Relaxed structures from a DFT study of the reaction Mo(N(CH3)2)4* → Mo(CH3NCH2)(N(CH3)2)3* + H* on Mo(321) precovered with 5.4 CH3 per nm²

They can include metastable forms and reference structures, such as a clean host or a free molecule. Learned potentials proposed many of the starting structures, and made any amorphous part.

A slab (C9H27Mo99), relaxed in rev-vdW-DF2 with the first 45 atoms held:
135
Lattice="13.6343 0 0 -5.9991 12.2436 0 0 0 27.5" pbc="T T F"
Mo 0 0 6
Mo 2.363 1.36 6
Mo 4.727 2.721 6
Mo 7.09 4.081 6
Mo 9.453 5.442 6
Mo -1.818 6.802 6
Mo 0.545 8.162 6
Mo 2.909 9.523 6
Mo 5.272 10.883 6
Mo 9.271 0.291 6.841
Mo 11.635 1.652 6.841
Mo 0.364 3.012 6.841
Mo 2.727 4.373 6.841
Mo 5.09 5.733 6.841
Mo 7.453 7.093 6.841
Mo -3.818 8.454 6.841
Mo -1.454 9.814 6.841
Mo 0.909 11.175 6.841
Mo 4.908 0.583 7.683
Mo 7.272 1.943 7.683
Mo 9.635 3.304 7.683
Mo -1.636 4.664 7.683
Mo 0.727 6.025 7.683
Mo 3.09 7.385 7.683
Mo 5.454 8.745 7.683
Mo 7.817 10.106 7.683
Mo -3.454 11.466 7.683
Mo 0.545 0.875 8.525
Mo 2.909 2.235 8.525
Mo 5.272 3.595 8.525
Mo 7.635 4.956 8.525
Mo 9.998 6.316 8.525
Mo -1.272 7.677 8.525
Mo 1.091 9.037 8.525
Mo 3.454 10.397 8.525
Mo 5.817 11.758 8.525
Mo 9.817 1.166 9.366
Mo 12.18 2.526 9.366
Mo 0.909 3.887 9.366
Mo 3.272 5.247 9.366
Mo 5.636 6.608 9.366
Mo 7.999 7.968 9.366
Mo -3.272 9.328 9.366
Mo -0.909 10.689 9.366
Mo 1.454 12.049 9.366
Mo 3.095 0.103 10.206
Mo 5.45 1.48 10.21
Mo 7.83 2.832 10.2
Mo 10.177 4.194 10.241
Mo -1.098 5.557 10.233
Mo 1.273 6.917 10.226
Mo 3.627 8.276 10.228
Mo 6.006 9.635 10.225
Mo -5.29 10.996 10.218
Mo 3.475 3.127 11.045
Mo 12.375 0.419 11.063
Mo 1.108 1.775 11.059
Mo 5.856 4.5 11.058
Mo 8.208 5.862 11.079
Mo -3.067 7.226 11.069
Mo -0.703 8.581 11.08
Mo 1.66 9.941 11.074
Mo 4.021 11.299 11.072
Mo 3.827 6.12 11.847
Mo 7.99 0.729 11.86
Mo 10.37 2.07 11.929
Mo -0.879 3.443 11.896
Mo 1.488 4.794 11.895
Mo 6.169 7.512 11.884
Mo 8.543 8.86 11.898
Mo -2.742 10.231 11.877
Mo -0.353 11.576 11.905
Mo 6.005 2.305 12.72
Mo 4.239 9.1 12.748
Mo -4.671 11.831 12.736
Mo 3.647 0.944 12.77
Mo 8.359 3.709 12.827
Mo 10.761 5.071 12.842
Mo -0.485 6.398 12.759
Mo 1.852 7.776 12.841
Mo 6.574 10.471 12.847
Mo 3.966 3.941 13.45
Mo 8.67 6.791 13.447
Mo 12.904 1.202 13.505
Mo 1.585 2.581 13.461
Mo 6.297 5.311 13.498
Mo -2.557 8.079 13.5
Mo -0.269 9.456 13.478
Mo 2.176 10.787 13.499
Mo 4.447 12.138 13.467
Mo -0.307 4.18 14.227
Mo 2.095 5.542 14.237
Mo 6.184 0.186 14.264
Mo 8.478 1.591 14.318
Mo 10.964 2.807 14.279
Mo 4.42 6.944 14.301
Mo 6.727 8.294 14.385
Mo -4.524 9.693 14.369
Mo -2.212 11.109 14.355
C 10.324 6.34 14.942
C 7.677 3.946 15.017
H 10.84 5.331 15.044
C 1.399 9.075 14.962
C 6.097 11.779 14.989
H 1.909 8.079 15.104
H 6.632 10.813 15.158
H 6.702 4.469 15.33
H -2.572 7.051 15.422
H 2.099 9.819 15.45
H 12.747 0.315 15.489
H 7.394 2.965 15.529
H 8.455 4.412 15.637
H 9.458 6.294 15.639
H 0.497 9.024 15.621
H 5.167 11.718 15.609
C -3.808 11.186 16.014
H -4.912 11.318 16
H -3.455 12.241 15.986
C 9.938 2.105 16.169
H 4.029 8.006 16.212
C 5.153 8.031 16.16
C 8.151 8.673 16.224
C -0.817 11.712 16.183
H 9.127 1.361 16.42
H 7.737 7.653 16.388
H 5.382 9.081 16.416
H 0.286 11.709 16.393
H 9.231 8.546 16.453
H 10.847 1.635 16.588
H -1.148 10.73 16.576
H 4.737 0.26 16.807
H 9.706 3.005 16.766
H 5.512 7.383 16.975
H 7.72 9.334 16.994
H -3.53 10.738 16.981
